Task: estimate the r2SCAN on r2SCAN+rVV10 geometries result for a Si atom (bonded to 2 H and 2 N, and to Si of the surface) of intact adsorbed SiH2(NMe2)2 on bare Si(100), with buckled dimers (p(2×2)) (coverage 0.85 per nm²) (remark: partly dissociated, with a bond stretched by over 18%).
Answer: Bader atomic charge q(Si) in the electronic ground state 1.87 e, QTAIM charge of Si in the presence of the core hole, including the hole's charge 0.90 e and increase in the adsorbate's Bader electron population with the core hole (an overestimate of the charge transfer) 0.78

Q: What does optB88-vdW//rev-vdW-DF2 give for NH2 adsorbed on Ru(0001) precovered with 1.3 dmbd per nm² (1.59 nm² cell, dmbd: 2,3-dimethylbutadiene) (remark: the same calculation in rev-vdW-DF2 missed its lab check on clean surfaces; the clean surface's cell may differ in width)?
A: The E_ads − E_ads(clean surface), positive if weaker is 0.05 eV.

Task: estimate the LDA on r2SCAN+rVV10 geometries result for a proton bound to O at the 180° domain wall on (100) in tetragonal PbTiO3 (a and b fixed to the SrTiO3 lattice, q = +1, defect site (0.5, 0, 0.5) in the paraelectric reference cell, 65 Å² of wall per defect, wall kept planar as it moves) (remark: not checked against measurements; uncorrected for its images' field, which can attract the wall; may not be converged with the cell's length).
Answer: energy barrier for the domain wall to step through the defect in the easier direction 0.441 eV, Eb (wall step through the defect, harder direction) 0.443 eV, maximum cumulative energy rise as the domain wall passes the defect, easier direction 0.615 eV and overall DW propagation barrier across the defect site (harder direction) 0.618 eV

Q: What does r2SCAN+rVV10 give for N2 adsorbate on the clean (111) surface of iridium (undissociated, 0.98 molecules/nm²) (remark: this method missed its lab check)?
A: The adsorption energy, defined as E(adsorbate/surface) − E(surface) − E(free adsorbate) is -0.66 eV.

Q: What does G₀W₀@r2SCAN + r2SCAN relaxation energies give for F on C's site in 4H-SiC [P63mc] (on the 2b site with 4 Si neighbours at a mean 1.88 Å) (remark: a charge may not be stable; the host's gap may be too narrow; not converged with the cell's size; not checked against measurements)?
A: The (+/2+) CTL above the VBM is 1.30 eV and the (−/0) CTL above the VBM is 3.13 eV.

Task: estimate the rev-vdW-DF2 result for the band of the Si-O stretch of OH bonded to Si (mixed with the motion of the slab's own bonds; the lower in wavenumber of 2 such; one mode per cell) at the reacting site after the step O-H* + SiMe2(NMe2)2 → O-SiMe2(NMe2)* + HNMe2 on α-cristobalite SiO2(101) with 4.9 single silanols per nm² (1.6 nm² cell) (remark: such values missed their lab check in r2SCAN+rVV10; the product may have lower forms).
Answer: harmonic vibrational wavenumber ν̃ 878 cm^-1

Q: What does r2SCAN+rVV10 give for adsorbed Cl2 on an isolated S-deficient MoS2 monolayer, one out of every 16 upper-face S atoms being absent (undissociated, 0.72 molecules/nm²) (remark: at best metastable, as a reacted form is lower in r2SCAN+rVV10)?
A: The minimum nonbonded Cl(ads)···S(surf) distance is 2.80 angstrom and the largest Δd(Cl-Cl) on adsorption is 0.043 angstrom.

Q: What does rev-vdW-DF2 give for the sublimation 1/2 Cu2(C5H10NSe2)4(s) → CuC10H20N2Se4(g) (C5H10NSe2 has SMILES CCN(CC)C(=[Se])[Se-]) (molecular crystal, space group P21/c, Z = 2 in the primitive cell) (remark: this method missed its lab check on differences between like compounds; this functional's sublimation energies depend on the pseudopotentials)?
A: The sublimation energy excluding zero-point and thermal contributions is 175.6 kJ mol⁻¹ and the enthalpy of sublimation at 298 K, estimated as the static sublimation energy minus 2RT is 170.7 kJ mol⁻¹.

Q: What does r2SCAN give for interstitial H in non-crystalline Ga-Zn oxide of metal ratio Ga:Zn = 5:1 (average over sites) (remark: a learned potential made the glass; probably too shallow; leaves out levels buried in the valence band, so may be too shallow)?
A: The EKS − E_CBM for the occupied H level, q = -1 is -1.77 eV.

Task: estimate the transition-state theory on r2SCAN+rVV10 (no better than guessing on published processes) result for the initial uptake of (cyclopentadienyl)tris(dimethylamido)hafnium after the inhibitor iodoethane (100 Pa; a full layer wherever it stays) on clean Ru(0001) compared with amorphous HfO2 with an OH density of 6.7 nm⁻² (precursor partial pressure 10 Pa) (remark: this method missed its lab check on sticking probabilities; first steps on ideal surfaces, not a film's selectivity; one patch of a glass that a learned potential made; this approach missed its lab check on selectivity; uptake on HfO2 is rough; uptake on Ru(0001) may be too high).
Answer: log10 of the uptake rate ratio of Ru(0001) to HfO2 at 150 °C -8.0, log10 of the uptake rate ratio of Ru(0001) to HfO2 at 250 °C 0.3 and log10 of the uptake rate ratio of Ru(0001) to HfO2 at 350 °C 0.3

Q: What does ωB97X-D3(BJ) give for gaseous ReOF3⁺ (doublet, cation of: trifluorooxorhenium)?
A: The q_Hirshfeld(Re) is 1.24 e, the q_Hirshfeld(O) is -0.07 e, the minimum Hirshfeld charge on a single F atom is -0.06 e, the maximum Hirshfeld partial charge among the F atoms is -0.05 e, the unpaired spin population on rhenium from Hirshfeld analysis is 0.74 and the unpaired spin population on oxygen from Hirshfeld analysis is 0.00.

Q: What does transition-state theory with Eckart tunneling on CCSD(T)//ωB97X-D3(BJ) give for the gas-phase protolysis Al(CH3)3 + HI → Al(CH3)2I + CH4 (remark: the same calculation in ωB97M-V missed its lab check on rates; its basis overbinds saddles with such heavy atoms, so the barrier is probably too low)?
A: The log₁₀ of the rate coefficient in cm³ molecule⁻¹ s⁻¹ at 100 °C in the high-pressure limit is -14.4, the log₁₀ of the rate coefficient in cm³ molecule⁻¹ s⁻¹ at 200 °C in the high-pressure limit is -14.1, the log₁₀ of the rate coefficient in cm³ molecule⁻¹ s⁻¹ at 300 °C in the high-pressure limit is -13.8 and the log₁₀ of the rate coefficient in cm³ molecule⁻¹ s⁻¹ at 400 °C in the high-pressure limit is -13.6.

Q: What does TASK on r2SCAN+rVV10 geometries give for a shorted Hf0.5Zr0.5O2-based FeCAP (Pca21 phase, (111) orientation) with Au(111) electrodes (ferroelectric: ordered alloy, 6 cation layers, single domain, electrodes: FCC Au strained to the ferroelectric, interfaces: abrupt, polarization reference: cubic fluorite) (remark: the same calculation in HSE06 missed its lab check; the electrode is strained by up to 7.2%; an electrode reconstructed)?
A: The electron Schottky barrier height with polarization pointing away from the interface is 3.00 eV, the n-type Schottky barrier with polarisation pointing towards the interface is 2.56 eV, the hole Schottky barrier height with polarization pointing away from the interface is 2.33 eV and the Φp (P pointing toward the interface) is 2.77 eV.

Q: What does LDA on r2SCAN+rVV10 geometries give for an unsupported (010) nanosheet comprising 5 cationic layers of orthorhombic Pca21-HfO2 (polar axis along c, clean surfaces) (remark: not checked against measurements)?
A: The energy of the parent bulk crystal relative to the bulk monoclinic (P21/c) phase is 48.6 meV per cation.

Task: estimate the ωB97M-V//ωB97X-D3(BJ) result for the dissociation of gas-phase MoHF3⁺ into MoF3⁺ and H (remark: not checked against measurements).
Answer: ΔE of dissociation at 0 K 2.41 eV

Task: estimate the r2SCAN result for N-doped Cu Σ5 (310)[001] symmetric tilt grain boundary (fcc) (solute coverage of one atom per 0.81 nm²) (remark: this method missed its lab check).
Answer: minimum segregation energy over all sites, relative to an interstitial site in bulk Cu (negative if bound) -0.92 eV

Q: What does r2SCAN+rVV10//rev-vdW-DF2 give for the reaction AlCpI2* → AlI2* + (Cp)* on Al/Co-terminated CoAl(110) (remark: the same calculation in rev-vdW-DF2 missed its lab check; a bond is so stretched that an adsorbate may be little more than its pieces; close to its periodic image, so may depend on the cell's size; the energy of spin polarization is rev-vdW-DF2's; the barrier may be far too high, as the path may not begin at the reactant's lowest pose; only an estimate, as no saddle converged; the slab's lower magnetic state isn't used)?
A: The barrier height from the adsorbed reactant to the transition state is 0.89 eV.

Task: estimate the PBE0-D3(BJ)//ωB97X-D3(BJ) result for the gas-phase dissociative electron attachment e⁻ + TeHI → TeH + I⁻ (remark: not checked against measurements).
Answer: 0 K thermochemical limit for the reaction -1.32 eV

Task: estimate the CCSD(T)//ωB97X-D3(BJ) result for the gas-phase ion-pair formation e⁻ + CF3OCF=CF2 → CF3O⁻ + C2F3⁺ + e⁻ (parent molecule: perfluoro(methyl vinyl ether)) (remark: not checked against measurements; a ground state's spin is unsure).
Answer: 0 K thermochemical limit for the reaction 10.43 eV

Q: What does PBE0-D3(BJ)/SMD//B3LYP-D4 give for the cleavage of the Ge–Sn bond by aqueous F⁻ in the Ge(OH)3-SnH3 cluster model of GeSn (extra explicit waters: 3, etchant: 1 M, mechanism: associative, path: alternative to the lowest found) (remark: this method missed its lab check)?
A: The free energy of activation ΔG_act (25 °C, max. rise from reactants or any prior minimum) is 121.8 kJ mol⁻¹.

Q: What does dielectric-dependent range-separated hybrid r2SCAN give for Ti adatom, Se side, on free-standing monolayer Janus 2H-MoSSe?
A: The thermodynamically stable charge state with the Fermi level at mid-gap is 1 e, the maximum stable charge state is 2 e and the smallest stable q (signed) is -1 e.

Q: What does optB88-vdW on rev-vdW-DF2 geometries give for an ordered monolayer of the amine C4H11N (R-NH2 → RNH2*, R = butyl) on clean Mo(110) (molecules packed at 4.77 per nm², 1 to a cell) (remark: this kind of calculation missed its lab check; such changes were mostly too negative; noisy by about 0.05 eV)?
A: The Φ_coated − Φ_uncoated is -2.64 eV.

Task: estimate the r2SCAN+rVV10 result for F2 adsorbed on fluorinated β-Ga2O3(010), with 2.9 terminal F and 8.7 bridging F per nm² (coverage 0.73 per nm², intact) (remark: the surface is metastable, as it has a lower form; at best metastable, as a reacted form is lower in r2SCAN+rVV10).
Answer: surface deformation energy 0.04 eV, adsorbate contribution to the deformation energy 0.03 eV, adsorbate-surface interaction energy E_int at the adsorbed geometry -0.45 eV, nonlocal dispersion contribution to the adsorption energy -0.15 eV, ΔZPE of adsorption 0.03 eV and highest harmonic vibrational frequency of the adsorbate 824 cm^-1

Task: estimate the r2SCAN+rVV10 result for the reaction OH* + APTES → C9H22NO3Si* + H2O (APTES = (3-aminopropyl)triethoxysilane) on a-Al2O3 (7.2 OH/nm²) (1.11 nm² supercell) (remark: this method missed its lab check on barriers; a lower path may exist; crowded by its periodic images; one patch of a glass that a learned potential made; the slab has a lower form).
Answer: energy barrier with respect to the adsorbed state 1.65 eV and TS energy relative to separated reactants -0.66 eV